Relaxed structures from a DFT study of these cases:
- MoO2Cl2 adsorbed on a full inhibitor layer of trimethoxy(phenyl)silane (bound by SiPh(OMe)3 + H* → SiC8H11O2* + CH4O; 1.8 per nm²) on amorphous Al2O3 with 7.2 OH per nm²
- the reaction O-[C8H11O2Si]* + MoO2Cl2 → O-MoOCl2(O[C8H11O2Si])* at a full inhibitor layer of trimethoxy(phenyl)silane (bound by SiPh(OMe)3 + H* → SiC8H11O2* + CH4O; 1.8 per nm²) on amorphous Al2O3 with 7.2 OH per nm²
- the reaction O-H* + MoO2Cl2 → O-MoO2Cl* + HCl at a full inhibitor layer of trimethoxy(phenyl)silane (bound by SiPh(OMe)3 + H* → SiC8H11O2* + CH4O; 1.8 per nm²) on amorphous Al2O3 with 7.2 OH per nm²
- MoO2Cl2 adsorbed on a full inhibitor layer of trimethoxy(phenyl)silane (bound by SiPh(OMe)3 + H* → SiC8H11O2* + CH4O; 1.8 per nm²), less one molecule per cell, on amorphous Al2O3 with 7.2 OH per nm²
- the reaction O-H* + MoO2Cl2 → O-MoO2Cl* + HCl at a full inhibitor layer of trimethoxy(phenyl)silane (bound by SiPh(OMe)3 + H* → SiC8H11O2* + CH4O; 1.8 per nm²), less one molecule per cell, on amorphous Al2O3 with 7.2 OH per nm²
- the reaction O-[C8H11O2Si]* + MoO2Cl2 → O-MoO2Cl* + [C8H11O2Si]Cl at a full inhibitor layer of trimethoxy(phenyl)silane (bound by SiPh(OMe)3 + H* → SiC8H11O2* + CH4O; 1.8 per nm²), less one molecule per cell, on amorphous Al2O3 with 7.2 OH per nm²

They can include metastable forms and reference structures, such as a clean host or a free molecule. Learned potentials proposed many of the starting structures, and made any amorphous part.

A slab (Al36C16Cl2H34MoO67Si2), relaxed in r2SCAN+rVV10 with the first 52 atoms held:
158
Lattice="10.3634 0 0 -0.0736 10.699 0 0 0 30" pbc="T T F"
H 0.559 4.656 6
H 9.607 0.713 6.199
H 5.632 10.403 6.731
O 0.467 5.129 6.829
O 9.748 10.666 6.761
H 9.216 6.821 7.071
O 5.081 10.394 7.52
H 5.85 3.325 7.611
H 1.074 0.032 7.696
O 8.667 6.339 7.703
O 9.895 2.857 7.856
O 7.309 9.059 7.923
O 7.394 1.112 8.008
O 5.21 2.731 8.013
O 2.407 3.369 8.13
Al 9.449 4.684 8.081
Al 1.776 5.05 8.104
O 2.843 6.349 8.106
Al 8.641 10.293 8.097
O 1.708 0.529 8.281
Al 1.059 2.227 8.485
Al 5.694 1.061 8.626
O 7.882 4.029 8.639
O 9.609 8.793 8.656
Al 8.473 2.212 8.85
Al 5.698 9.097 8.78
Al 8.071 7.672 8.858
O 3.776 9.044 9.201
Al 3.864 3.176 9.336
O 0.419 4.942 9.326
O 9.387 0.712 9.424
Al 3.141 7.388 9.432
O 4.031 1.361 9.509
O 6.329 7.542 9.528
Al 2.936 10.63 9.5
O 5.972 10.427 9.972
Al 6.879 4.149 10.114
O 0.801 2.328 10.245
O 5.134 4.168 10.174
Al 10.305 8.272 10.16
O 1.593 7.613 10.329
O 9.011 7.104 10.36
O 7.605 2.534 10.503
O 2.728 4.054 10.619
Al 0.226 0.58 10.739
O 4.096 6.629 10.674
Al 0.954 4.024 10.781
O 1.936 10.629 10.955
O 7.274 5.504 11.122
Al 5.875 6.843 11.183
O 9.971 9.604 11.252
Al 4.009 4.947 11.604
Al 5.893 10.112 11.643
Al 8.887 5.933 11.699
O 10.048 4.543 11.947
Al 8.011 1.811 12.086
Al 1.985 7.278 12.085
O 9.742 1.323 12.216
O 6.381 8.445 12.204
O 2.472 5.658 12.55
O 4.39 10.518 12.502
O 6.898 0.535 12.586
O 5.234 5.963 12.616
O 0.267 7.437 12.672
Al 2.55 10.386 12.693
O 4.514 3.56 12.758
Al 10.083 9.132 12.898
O 2.727 8.535 13.081
O 7.621 3.116 13.171
O 2.305 1.415 13.323
O 8.608 5.934 13.506
O 0.872 10.221 13.546
Al 0.402 1.206 13.714
Al 3.493 2.579 13.815
Al 6.005 3.319 13.78
Al 9.675 4.361 13.8
Al 7.072 8.496 13.894
Al 5.341 0.218 14.046
O 8.82 8.626 13.979
O 0.3 2.911 14.347
Al 2.262 5.369 14.29
Al 5.122 6.134 14.321
O 5.063 1.896 14.479
O 0.545 5.512 14.499
Al 9.955 7.046 14.46
H 1.255 3.26 14.641
O 2.606 3.745 14.744
O 6.484 7.127 14.794
O 6.624 9.988 14.815
O 6.031 4.7 14.913
O 3.49 6.566 14.86
O 3.89 9.958 14.922
O 9.414 0.924 14.95
Al 2.845 8.321 14.96
Al 7.623 5.609 15.072
O 0.98 8.021 15.22
O 8.647 4.122 15.318
Al 8.076 0.032 15.652
Al 9.167 2.524 15.861
O 8.853 6.681 15.891
H 3.884 10.181 15.868
H 0.908 8.109 16.183
O 7.564 1.632 16.317
O 2.972 8.433 16.721
H 8.859 7.026 16.802
H 2.823 3.133 16.859
H 0.377 5.146 16.941
O 8.625 9.677 16.932
H 1.953 0.844 16.986
H 6.923 1.842 17.008
H 9.532 9.877 17.207
O 10.165 2.541 17.254
C 3.371 2.385 17.412
H 2.007 5.68 17.395
C 2.893 1.083 17.48
O 6.281 8.652 17.621
H 8.233 4.815 17.832
C 1.019 5.411 17.785
H 4.925 3.741 18.007
C 4.549 2.726 18.065
C 3.569 0.097 18.215
Si 2.847 9.055 18.18
H 0.599 6.289 18.286
O 8.685 7.534 18.444
O 1.226 9.017 18.525
Si 0.091 3.093 18.734
O 1.162 4.337 18.7
Mo 7.575 8.806 18.688
C 5.226 1.774 18.821
C 7.985 4.5 18.843
H 3.807 6.258 18.778
C 4.731 0.474 18.899
H 6.17 5.652 18.899
O 3.677 8.259 19.334
H 6.118 2.051 19.373
C 6.823 4.973 19.438
Cl 8.248 0.187 19.513
C 8.862 3.648 19.526
H 5.163 10.443 19.521
C 3.516 6.882 19.63
O 0.775 1.947 19.668
H 2.482 6.641 19.893
C 0.827 9.24 19.886
H 0.505 10.273 20.012
H 2.699 2.571 20.147
H 0.004 8.562 20.118
H 4.161 6.646 20.477
C 1.796 2.188 20.626
H 1.65 9.027 20.575
C 6.502 4.587 20.734
Cl 6.688 8.221 20.697
C 8.523 3.281 20.833
H 2.028 1.241 21.115
H 5.593 4.948 21.2
H 9.176 2.612 21.383
H 1.467 2.906 21.384
C 7.355 3.74 21.431
H 7.107 3.436 22.442

A slab (Al36C16Cl2H34MoO67Si2), relaxed in r2SCAN+rVV10 with the first 52 atoms held:
158
Lattice="10.3634 0 0 -0.0736 10.699 0 0 0 30" pbc="T T F"
H 0.559 4.656 6
H 9.607 0.713 6.199
H 5.632 10.403 6.731
O 0.467 5.129 6.829
O 9.748 10.666 6.761
H 9.216 6.821 7.071
O 5.081 10.394 7.52
H 5.85 3.325 7.611
H 1.074 0.032 7.696
O 8.667 6.339 7.703
O 9.895 2.857 7.856
O 7.309 9.059 7.923
O 7.394 1.112 8.008
O 5.21 2.731 8.013
O 2.407 3.369 8.13
Al 9.449 4.684 8.081
Al 1.776 5.05 8.104
O 2.843 6.349 8.106
Al 8.641 10.293 8.097
O 1.708 0.529 8.281
Al 1.059 2.227 8.485
Al 5.694 1.061 8.626
O 7.882 4.029 8.639
O 9.609 8.793 8.656
Al 8.473 2.212 8.85
Al 5.698 9.097 8.78
Al 8.071 7.672 8.858
O 3.776 9.044 9.201
Al 3.864 3.176 9.336
O 0.419 4.942 9.326
O 9.387 0.712 9.424
Al 3.141 7.388 9.432
O 4.031 1.361 9.509
O 6.329 7.542 9.528
Al 2.936 10.63 9.5
O 5.972 10.427 9.972
Al 6.879 4.149 10.114
O 0.801 2.328 10.245
O 5.134 4.168 10.174
Al 10.305 8.272 10.16
O 1.593 7.613 10.329
O 9.011 7.104 10.36
O 7.605 2.534 10.503
O 2.728 4.054 10.619
Al 0.226 0.58 10.739
O 4.096 6.629 10.674
Al 0.954 4.024 10.781
O 1.936 10.629 10.955
O 7.274 5.504 11.122
Al 5.875 6.843 11.183
O 9.971 9.604 11.252
Al 4.009 4.947 11.604
Al 5.885 10.122 11.641
Al 8.892 5.928 11.693
O 10.043 4.532 11.94
Al 8.017 1.814 12.089
Al 1.994 7.276 12.083
O 9.743 1.316 12.227
O 6.378 8.457 12.194
O 4.393 10.532 12.507
O 6.89 0.547 12.586
O 2.479 5.659 12.562
O 5.233 5.967 12.615
O 0.267 7.423 12.652
Al 2.556 10.393 12.691
O 4.52 3.562 12.762
Al 10.096 9.123 12.896
O 2.729 8.54 13.076
O 7.645 3.122 13.185
O 2.313 1.413 13.342
O 8.603 5.914 13.498
O 0.879 10.216 13.545
Al 0.402 1.195 13.732
Al 3.5 2.582 13.829
Al 6.015 3.33 13.783
Al 9.647 4.335 13.793
Al 7.078 8.517 13.873
Al 5.375 0.229 14.045
O 8.827 8.606 13.964
O 0.291 2.905 14.347
Al 2.254 5.372 14.304
Al 5.122 6.145 14.318
Al 9.95 7.021 14.427
O 5.083 1.904 14.483
O 0.528 5.492 14.489
H 1.238 3.258 14.645
O 2.607 3.748 14.753
O 6.5 7.136 14.761
O 6.665 10.003 14.818
O 6.033 4.714 14.913
O 3.49 6.582 14.875
O 3.943 9.936 14.923
O 9.438 0.908 14.994
Al 2.833 8.337 14.956
Al 7.627 5.617 15.081
O 0.97 7.999 15.179
O 8.648 4.131 15.347
Al 8.049 10.688 15.721
Al 9.189 2.526 15.9
O 8.852 6.716 15.92
H 3.937 10.158 15.869
H 0.892 8.1 16.139
O 7.634 1.586 16.419
H 8.567 7.533 16.361
O 2.873 8.517 16.722
H 2.11 1.141 16.927
H 3.184 3.344 16.885
H 0.303 5.306 16.886
O 8.596 9.495 16.925
H 6.989 1.794 17.107
O 10.241 2.604 17.249
H 9.51 9.633 17.232
H 1.915 5.935 17.288
C 3.059 1.279 17.441
C 3.654 2.535 17.426
Cl 6.031 8.185 17.565
C 0.96 5.598 17.706
C 4.839 2.75 18.118
H 5.302 3.73 18.108
H 8.397 5.196 18.084
Si 2.731 9.238 18.139
C 3.624 0.214 18.16
H 0.503 6.439 18.239
O 1.109 9.429 18.405
O 1.206 4.519 18.591
Si 0.196 3.23 18.693
H 3.68 6.476 18.68
C 4.799 0.468 18.879
C 5.413 1.718 18.856
C 8.127 4.698 19.013
Mo 7.619 8.942 19.041
O 9.006 7.997 19.134
H 6.317 5.837 19.242
O 7.991 10.57 19.301
H 6.315 1.892 19.433
O 3.416 8.423 19.37
C 8.972 3.712 19.543
H 5.134 10.381 19.503
O 0.99 2.155 19.624
C 3.374 7.021 19.58
C 6.961 5.075 19.668
C 0.801 9.797 19.767
H 10.274 10.417 19.768
H 2.372 6.688 19.862
H 2.769 3.078 20.171
H 1.615 10.381 20.201
H 4.067 6.783 20.388
H 0.646 8.898 20.363
C 1.936 2.527 20.614
C 8.6 3.119 20.756
C 6.615 4.477 20.875
Cl 6.51 8.407 20.945
H 2.32 1.616 21.075
H 9.229 2.344 21.181
H 1.476 3.148 21.391
C 7.437 3.498 21.419
H 5.706 4.773 21.387
H 7.169 3.023 22.356

A slab (Al36C16H34O65Si2), relaxed in r2SCAN+rVV10 with the first 52 atoms held:
153
Lattice="10.3634 0 0 -0.0736 10.699 0 0 0 30" pbc="T T F"
H 0.559 4.656 6
H 9.607 0.713 6.199
H 5.632 10.403 6.731
O 0.467 5.129 6.829
O 9.748 10.666 6.761
H 9.216 6.821 7.071
O 5.081 10.394 7.52
H 5.85 3.325 7.611
H 1.074 0.032 7.696
O 8.667 6.339 7.703
O 9.895 2.857 7.856
O 7.309 9.059 7.923
O 7.394 1.112 8.008
O 5.21 2.731 8.013
O 2.407 3.369 8.13
Al 9.449 4.684 8.081
Al 1.776 5.05 8.104
O 2.843 6.349 8.106
Al 8.641 10.293 8.097
O 1.708 0.529 8.281
Al 1.059 2.227 8.485
Al 5.694 1.061 8.626
O 7.882 4.029 8.639
O 9.609 8.793 8.656
Al 8.473 2.212 8.85
Al 5.698 9.097 8.78
Al 8.071 7.672 8.858
O 3.776 9.044 9.201
Al 3.864 3.176 9.336
O 0.419 4.942 9.326
O 9.387 0.712 9.424
Al 3.141 7.388 9.432
O 4.031 1.361 9.509
O 6.329 7.542 9.528
Al 2.936 10.63 9.5
O 5.972 10.427 9.972
Al 6.879 4.149 10.114
O 0.801 2.328 10.245
O 5.134 4.168 10.174
Al 10.305 8.272 10.16
O 1.593 7.613 10.329
O 9.011 7.104 10.36
O 7.605 2.534 10.503
O 2.728 4.054 10.619
Al 0.226 0.58 10.739
O 4.096 6.629 10.674
Al 0.954 4.024 10.781
O 1.936 10.629 10.955
O 7.274 5.504 11.122
Al 5.875 6.843 11.183
O 9.971 9.604 11.252
Al 4.009 4.947 11.604
Al 5.873 10.118 11.64
Al 8.892 5.928 11.708
O 10.066 4.554 11.953
Al 8.007 1.814 12.091
Al 1.999 7.281 12.083
O 9.726 1.305 12.206
O 6.368 8.457 12.204
O 4.379 10.55 12.506
O 6.863 0.557 12.581
O 2.478 5.651 12.564
O 5.239 5.968 12.613
O 0.288 7.436 12.67
Al 2.546 10.397 12.682
O 4.492 3.594 12.808
Al 10.104 9.14 12.9
O 2.749 8.538 13.076
O 7.611 3.113 13.18
O 2.311 1.432 13.324
O 8.627 5.926 13.517
O 0.893 10.24 13.52
Al 0.378 1.224 13.72
Al 3.516 2.545 13.809
Al 6.017 3.347 13.801
Al 9.694 4.35 13.832
Al 7.084 8.53 13.886
Al 5.388 0.232 14.031
O 8.832 8.619 13.958
O 0.207 2.889 14.345
Al 2.262 5.399 14.296
Al 5.156 6.16 14.314
Al 9.966 7.048 14.446
O 5.072 1.907 14.506
O 0.562 5.518 14.551
O 2.601 3.721 14.812
O 6.505 7.162 14.802
O 6.658 10.021 14.803
H 1.658 3.348 14.895
O 6.04 4.727 14.921
O 3.51 6.554 14.858
O 3.97 9.912 14.943
O 9.455 0.834 14.976
Al 2.859 8.334 14.955
Al 7.654 5.64 15.135
O 1.001 8.052 15.179
O 8.644 4.154 15.368
Al 8.075 10.647 15.731
Al 9.293 2.527 15.778
O 8.88 6.773 15.928
H 4.133 10.073 15.895
H 0.879 8.209 16.126
H 8.606 7.631 16.326
O 7.725 1.581 16.425
O 2.939 8.368 16.742
O 8.521 9.375 16.831
H 7.105 1.831 17.11
O 10.338 2.639 17.143
H 4.411 6.022 17.247
H 2.748 0.634 17.265
H 4.212 1.622 17.403
H 6.293 4.496 17.678
H 8.042 9.272 17.658
O 4.459 10.31 17.708
C 3.684 0.764 17.82
H 10.145 6.191 17.818
C 5.263 6.374 17.822
H 1.475 5.668 17.857
Si 3.81 8.8 17.997
C 6.327 5.51 18.067
O 2.266 3.253 18.219
C 5.27 7.688 18.304
H 0.222 0.254 18.418
Si 0.641 3.126 18.497
C 0.572 5.805 18.465
C 7.421 5.936 18.813
H 3.436 0.963 18.863
H 4.155 3.632 18.902
H 8.253 5.266 19.003
O 0.151 4.584 19.074
C 6.381 8.1 19.054
H 0.796 6.532 19.249
C 3.124 3.707 19.252
C 7.443 7.237 19.307
O 2.82 8.865 19.297
H 6.415 9.113 19.449
C 0.166 0.535 19.465
H 2.927 4.753 19.509
C 0.295 1.883 19.832
H 8.29 7.576 19.893
H 10.18 9.21 20.108
H 3.018 3.101 20.16
C 10.25 10.246 20.42
C 3.271 9.167 20.608
H 3.576 10.215 20.691
H 4.111 8.529 20.899
C 0.203 2.206 21.191
H 2.443 8.999 21.297
H 0.285 3.243 21.499
C 10.158 10.589 21.765
C 10.349 1.221 22.149
H 9.996 9.821 22.514
H 10.27 1.49 23.196

A slab (Al36C16Cl2H34MoO67Si2), relaxed in r2SCAN+rVV10 with the first 52 atoms held:
158
Lattice="10.3634 0 0 -0.0736 10.699 0 0 0 30" pbc="T T F"
H 0.559 4.656 6
H 9.607 0.713 6.199
H 5.632 10.403 6.731
O 0.467 5.129 6.829
O 9.748 10.666 6.761
H 9.216 6.821 7.071
O 5.081 10.394 7.52
H 5.85 3.325 7.611
H 1.074 0.032 7.696
O 8.667 6.339 7.703
O 9.895 2.857 7.856
O 7.309 9.059 7.923
O 7.394 1.112 8.008
O 5.21 2.731 8.013
O 2.407 3.369 8.13
Al 9.449 4.684 8.081
Al 1.776 5.05 8.104
O 2.843 6.349 8.106
Al 8.641 10.293 8.097
O 1.708 0.529 8.281
Al 1.059 2.227 8.485
Al 5.694 1.061 8.626
O 7.882 4.029 8.639
O 9.609 8.793 8.656
Al 8.473 2.212 8.85
Al 5.698 9.097 8.78
Al 8.071 7.672 8.858
O 3.776 9.044 9.201
Al 3.864 3.176 9.336
O 0.419 4.942 9.326
O 9.387 0.712 9.424
Al 3.141 7.388 9.432
O 4.031 1.361 9.509
O 6.329 7.542 9.528
Al 2.936 10.63 9.5
O 5.972 10.427 9.972
Al 6.879 4.149 10.114
O 0.801 2.328 10.245
O 5.134 4.168 10.174
Al 10.305 8.272 10.16
O 1.593 7.613 10.329
O 9.011 7.104 10.36
O 7.605 2.534 10.503
O 2.728 4.054 10.619
Al 0.226 0.58 10.739
O 4.096 6.629 10.674
Al 0.954 4.024 10.781
O 1.936 10.629 10.955
O 7.274 5.504 11.122
Al 5.875 6.843 11.183
O 9.971 9.604 11.252
Al 4.009 4.947 11.604
Al 5.89 10.117 11.636
Al 8.894 5.941 11.726
O 10.053 4.543 11.961
Al 8.038 1.813 12.082
Al 1.979 7.257 12.081
O 9.761 1.32 12.228
O 6.383 8.454 12.195
O 4.402 10.542 12.5
O 6.894 0.553 12.579
O 2.469 5.646 12.579
O 5.222 5.975 12.614
O 0.248 7.393 12.644
O 4.537 3.538 12.722
Al 2.57 10.389 12.666
Al 10.119 9.106 12.892
O 2.726 8.538 13.047
O 7.687 3.115 13.19
O 2.341 1.406 13.349
O 0.898 10.216 13.522
O 8.591 5.901 13.553
Al 0.448 1.206 13.717
Al 6.037 3.323 13.73
Al 3.529 2.584 13.812
Al 9.638 4.337 13.826
Al 7.08 8.49 13.872
Al 5.432 0.226 14.027
O 8.831 8.613 13.95
O 0.329 2.918 14.349
Al 2.25 5.37 14.328
Al 5.123 6.139 14.319
O 5.109 1.899 14.468
Al 9.905 7.025 14.469
H 1.275 3.264 14.638
O 0.521 5.497 14.575
O 2.657 3.747 14.764
O 6.026 4.685 14.847
O 6.468 7.151 14.803
O 6.746 10.012 14.805
O 3.487 6.582 14.883
Al 2.844 8.337 14.916
O 4.103 9.822 14.893
O 9.531 0.918 14.999
O 0.976 8.014 15.134
Al 7.598 5.558 15.231
O 8.678 4.091 15.401
Al 8.156 10.663 15.659
H 4.225 9.867 15.856
Al 9.266 2.504 15.951
O 8.765 6.825 15.951
H 0.922 7.995 16.104
O 7.756 1.497 16.473
H 3.318 1.128 16.723
O 2.886 8.623 16.671
O 8.831 9.456 16.818
H 7.073 1.658 17.137
H 5.027 2.848 17.104
H 9.76 9.552 17.136
H 0.193 5.631 17.205
O 10.286 2.567 17.333
H 2.602 3.409 17.291
Mo 7.81 7.752 17.448
O 6.35 8.594 17.355
C 3.991 1.024 17.572
H 2.726 5.144 17.608
Cl 6.795 5.565 17.598
C 4.952 2.009 17.789
Cl 0.586 6.643 17.901
C 2.626 4.163 18.079
Si 2.617 9.205 18.124
O 0.993 9.557 18.224
H 4.149 6.853 18.273
C 3.776 10.636 18.441
H 3.501 3.995 18.711
Si 0.424 2.873 18.827
C 5.796 1.928 18.896
O 1.451 4.143 18.873
H 6.526 2.709 19.096
O 8.283 7.791 19.065
C 3.917 7.157 19.297
O 2.882 8.13 19.324
O 1.244 1.575 19.403
H 9.276 5.37 19.519
C 0.365 9.542 19.519
H 9.805 10.116 19.452
C 4.648 10.569 19.537
C 5.682 0.844 19.763
H 4.831 7.552 19.751
H 0.141 8.517 19.812
H 3.581 6.286 19.86
C 9.427 3.282 20.03
C 8.894 4.571 20.142
H 4.563 9.739 20.229
H 2.98 2.279 20.307
H 1.004 9.999 20.272
H 6.339 0.774 20.62
C 2.043 1.777 20.563
H 9.346 1.293 20.854
C 8.934 2.296 20.897
H 2.287 0.803 20.992
C 7.888 4.862 21.056
H 7.491 5.869 21.112
H 1.518 2.37 21.32
C 7.944 2.586 21.828
C 7.41 3.868 21.902
H 7.591 1.814 22.503
H 6.634 4.093 22.624

A slab (Al36C16ClH33MoO67Si2), relaxed in r2SCAN+rVV10 with the first 52 atoms held:
156
Lattice="10.3634 0 0 -0.0736 10.699 0 0 0 30" pbc="T T F"
H 0.559 4.656 6
H 9.607 0.713 6.199
H 5.632 10.403 6.731
O 0.467 5.129 6.829
O 9.748 10.666 6.761
H 9.216 6.821 7.071
O 5.081 10.394 7.52
H 5.85 3.325 7.611
H 1.074 0.032 7.696
O 8.667 6.339 7.703
O 9.895 2.857 7.856
O 7.309 9.059 7.923
O 7.394 1.112 8.008
O 5.21 2.731 8.013
O 2.407 3.369 8.13
Al 9.449 4.684 8.081
Al 1.776 5.05 8.104
O 2.843 6.349 8.106
Al 8.641 10.293 8.097
O 1.708 0.529 8.281
Al 1.059 2.227 8.485
Al 5.694 1.061 8.626
O 7.882 4.029 8.639
O 9.609 8.793 8.656
Al 8.473 2.212 8.85
Al 5.698 9.097 8.78
Al 8.071 7.672 8.858
O 3.776 9.044 9.201
Al 3.864 3.176 9.336
O 0.419 4.942 9.326
O 9.387 0.712 9.424
Al 3.141 7.388 9.432
O 4.031 1.361 9.509
O 6.329 7.542 9.528
Al 2.936 10.63 9.5
O 5.972 10.427 9.972
Al 6.879 4.149 10.114
O 0.801 2.328 10.245
O 5.134 4.168 10.174
Al 10.305 8.272 10.16
O 1.593 7.613 10.329
O 9.011 7.104 10.36
O 7.605 2.534 10.503
O 2.728 4.054 10.619
Al 0.226 0.58 10.739
O 4.096 6.629 10.674
Al 0.954 4.024 10.781
O 1.936 10.629 10.955
O 7.274 5.504 11.122
Al 5.875 6.843 11.183
O 9.971 9.604 11.252
Al 4.009 4.947 11.604
Al 5.895 10.116 11.638
Al 8.889 5.939 11.72
O 10.044 4.541 11.951
Al 8.034 1.811 12.081
Al 1.984 7.261 12.079
O 9.758 1.319 12.228
O 6.379 8.447 12.191
O 4.401 10.526 12.502
O 6.903 0.544 12.582
O 2.472 5.647 12.564
O 5.228 5.979 12.617
O 0.257 7.411 12.647
O 4.529 3.547 12.737
Al 2.562 10.394 12.68
Al 10.112 9.118 12.893
O 2.726 8.539 13.054
O 7.678 3.115 13.183
O 2.334 1.415 13.345
O 8.591 5.918 13.545
O 0.886 10.225 13.54
Al 0.432 1.216 13.724
Al 6.034 3.324 13.741
Al 3.522 2.587 13.832
Al 9.634 4.337 13.813
Al 7.077 8.478 13.864
O 8.822 8.621 13.943
Al 5.392 0.22 14.034
O 0.323 2.922 14.346
Al 2.258 5.362 14.31
Al 5.138 6.133 14.324
Al 9.925 7.019 14.444
O 5.106 1.897 14.467
O 0.529 5.495 14.519
H 1.256 3.269 14.646
O 2.655 3.751 14.784
O 6.486 7.149 14.828
O 6.684 9.98 14.801
O 6.036 4.689 14.857
O 3.497 6.573 14.861
Al 2.851 8.318 14.916
O 3.99 9.896 14.914
O 9.481 0.946 14.998
O 0.979 8.004 15.147
Al 7.609 5.577 15.24
O 8.661 4.107 15.372
Al 8.095 10.673 15.622
H 4.042 10.05 15.872
Al 9.162 2.516 15.952
O 8.85 6.821 15.957
H 0.916 8.061 16.11
O 7.627 1.504 16.4
O 2.9 8.482 16.687
O 8.846 9.472 16.724
H 2.313 1.384 16.89
H 0.812 5.607 16.87
H 6.908 1.69 17.019
H 3.723 3.387 17.011
H 9.801 9.577 16.967
O 10.056 2.591 17.413
C 3.241 1.345 17.457
C 4.025 2.491 17.541
Mo 7.987 7.737 17.475
Cl 6.86 5.608 17.598
O 6.526 8.58 17.656
C 1.071 5.61 17.933
Si 2.553 9.286 18.011
O 0.915 9.617 17.951
C 3.597 0.171 18.137
H 2.048 5.128 18.059
C 5.178 2.484 18.318
H 1.145 6.64 18.29
H 5.774 3.384 18.418
H 4.017 6.937 18.463
O 0.062 4.957 18.685
Si 10.314 3.332 18.815
C 4.773 0.185 18.903
O 8.811 7.733 18.942
H 9.701 10.531 18.906
C 5.559 1.327 18.996
C 0.345 10.193 19.146
O 2.817 8.397 19.349
O 1.364 2.698 19.351
C 3.756 7.333 19.448
H 4.999 9.993 19.441
H 1.009 0.358 19.46
H 6.452 1.331 19.613
H 8.197 5.085 19.92
H 4.669 7.682 19.939
H 0.298 9.442 19.936
H 3.313 6.537 20.05
C 8.999 3.102 20.119
C 8.111 4.138 20.438
H 2.314 4.215 20.413
C 2.037 3.159 20.509
H 2.947 2.568 20.625
H 9.612 1.116 20.695
C 8.91 1.922 20.871
H 1.417 3.045 21.404
C 7.144 3.983 21.425
H 6.466 4.8 21.647
C 7.955 1.766 21.87
C 7.059 2.794 22.138
H 7.914 0.845 22.439
H 6.308 2.673 22.911

A slab (Al36C16Cl2H34MoO67Si2), relaxed in r2SCAN+rVV10 with the first 52 atoms held:
158
Lattice="10.3634 0 0 -0.0736 10.699 0 0 0 30" pbc="T T F"
H 0.559 4.656 6
H 9.607 0.713 6.199
H 5.632 10.403 6.731
O 0.467 5.129 6.829
O 9.748 10.666 6.761
H 9.216 6.821 7.071
O 5.081 10.394 7.52
H 5.85 3.325 7.611
H 1.074 0.032 7.696
O 8.667 6.339 7.703
O 9.895 2.857 7.856
O 7.309 9.059 7.923
O 7.394 1.112 8.008
O 5.21 2.731 8.013
O 2.407 3.369 8.13
Al 9.449 4.684 8.081
Al 1.776 5.05 8.104
O 2.843 6.349 8.106
Al 8.641 10.293 8.097
O 1.708 0.529 8.281
Al 1.059 2.227 8.485
Al 5.694 1.061 8.626
O 7.882 4.029 8.639
O 9.609 8.793 8.656
Al 8.473 2.212 8.85
Al 5.698 9.097 8.78
Al 8.071 7.672 8.858
O 3.776 9.044 9.201
Al 3.864 3.176 9.336
O 0.419 4.942 9.326
O 9.387 0.712 9.424
Al 3.141 7.388 9.432
O 4.031 1.361 9.509
O 6.329 7.542 9.528
Al 2.936 10.63 9.5
O 5.972 10.427 9.972
Al 6.879 4.149 10.114
O 0.801 2.328 10.245
O 5.134 4.168 10.174
Al 10.305 8.272 10.16
O 1.593 7.613 10.329
O 9.011 7.104 10.36
O 7.605 2.534 10.503
O 2.728 4.054 10.619
Al 0.226 0.58 10.739
O 4.096 6.629 10.674
Al 0.954 4.024 10.781
O 1.936 10.629 10.955
O 7.274 5.504 11.122
Al 5.875 6.843 11.183
O 9.971 9.604 11.252
Al 4.009 4.947 11.604
Al 5.885 10.124 11.637
Al 8.889 5.916 11.707
O 10.076 4.551 11.967
Al 8.007 1.819 12.095
Al 2 7.269 12.073
O 9.731 1.309 12.219
O 6.372 8.456 12.185
O 4.382 10.558 12.481
O 6.884 0.548 12.577
O 2.473 5.645 12.572
O 5.243 5.962 12.604
O 0.309 7.464 12.704
Al 2.549 10.413 12.69
O 4.492 3.604 12.814
Al 10.102 9.16 12.9
O 2.761 8.539 13.03
O 7.6 3.11 13.188
O 2.286 1.455 13.301
O 8.65 5.94 13.515
O 0.896 10.241 13.549
Al 0.359 1.228 13.747
Al 3.496 2.559 13.796
Al 6.011 3.339 13.823
Al 9.717 4.359 13.86
Al 7.089 8.537 13.858
Al 5.329 0.232 14.03
O 8.838 8.647 13.97
Al 2.276 5.409 14.32
Al 5.176 6.151 14.303
O 0.205 2.884 14.42
O 5.038 1.906 14.499
Al 9.986 7.069 14.459
O 0.574 5.536 14.57
O 6.53 7.156 14.749
O 2.586 3.723 14.813
O 3.536 6.584 14.813
O 6.579 9.995 14.777
H 1.629 3.356 14.874
O 6.048 4.731 14.932
Al 2.9 8.343 14.862
O 3.808 9.995 14.876
O 9.412 0.832 14.993
Al 7.664 5.66 15.113
O 1.086 8.044 15.245
O 8.643 4.18 15.366
Al 7.981 10.671 15.703
Al 9.19 2.526 15.812
H 3.703 10.365 15.798
O 8.883 6.803 15.929
H 1.593 0.045 16.074
H 0.986 8.039 16.207
O 7.565 1.613 16.299
H 8.578 7.652 16.32
H 1.821 1.726 16.671
O 3.236 8.339 16.703
O 8.352 9.394 16.832
C 1.934 0.669 16.904
H 6.934 1.9 16.971
O 3.321 0.39 17.15
O 10.029 2.576 17.317
H 4.467 2.665 17.25
O 5.639 7.016 17.418
H 7.838 9.348 17.643
H 10.081 5.363 17.706
H 1.339 0.445 17.786
H 5.786 4.666 17.786
Cl 2.811 5.796 17.914
Mo 4.226 7.683 18.033
C 5.09 2.671 18.139
C 5.825 3.81 18.448
H 9.597 0.061 18.453
O 4.769 9.438 18.541
Si 3.988 0.142 18.632
C 9.713 5.479 18.728
H 8.7 5.893 18.673
Si 0.018 2.891 18.839
O 1.655 3.05 18.919
C 5.112 1.551 18.987
H -0.006 6.187 19.258
O 9.67 4.244 19.429
C 9.539 0.261 19.517
C 6.566 3.859 19.623
O 2.667 10.646 19.645
H 7.121 4.751 19.88
C 9.837 1.54 19.998
H 3.319 3.643 19.954
H 8.865 8.946 19.978
C 5.897 1.606 20.147
C 2.263 3.449 20.141
Cl 4.185 7.225 20.332
C 9.086 9.933 20.374
C 6.603 2.757 20.47
H 1.809 4.365 20.532
H 5.954 0.746 20.808
H 2.172 2.659 20.895
C 2.688 10.551 21.065
C 9.75 1.752 21.38
H 7.195 2.791 21.375
H 3.197 9.637 21.379
H 1.654 10.53 21.407
H 3.265 0.719 21.502
C 8.996 10.167 21.742
H 9.965 2.736 21.785
C 9.37 0.73 22.244
H 8.698 9.37 22.412
H 9.304 0.918 23.31
